First-principles data

When a pair made of the N self-interstitial and a substitutional B impurity at the Ga site in gallium nitride (charge +3, Cs symmetry, local vibrational mode: the highest of 13, shared by the defect's N and B) is calculated with r2SCAN, the harmonic ¹⁴N → ¹⁵N isotope shift for the defect N atom is -26.6 cm⁻¹ and the change in harmonic wavenumber when the defect's boron-11 atom is replaced by boron-10 is 16.2 cm⁻¹.

When C on P's site next to P on In's site in zinc-blende InP (F-43m) (charge -1, C3v symmetry, local vibrational mode: the highest of 6, mainly a stretch of P-C) is calculated with r2SCAN, the Δω_harm (¹²C→¹³C at defect C) is -23.6 cm⁻¹.